With DFT (r2SCAN), we obtain for O_N in α-trisilicon tetranitride (on the 6c site with 3 Si neighbours at a mean 1.73 Å) (remark: this charge state isn't settled) a Bader charge on O for defect charge state q = -3 of -1.73 e.
With r2SCAN+rVV10, we obtain for a neutral O atom on P's site in clean InP(110) (1.47 nm² cell) a top-layer O Bader charge of -1.26 e, a Bader charge of O in the first subsurface layer of -1.27 e, a Bader charge of O in the third atomic layer of -1.27 e, a net atomic charge of O from Bader analysis, fourth atomic layer of -1.27 e and a Bader partial charge on oxygen in the 6th atomic layer of -1.27 e.
Calculations on O_P in InAl3P4 in P-43m (an ordered alloy) with DFT (r2SCAN) yield a Bader charge on O for defect charge state q = +1 of -1.65 e and a Bader charge on O for defect charge state q = -1 of -1.71 e.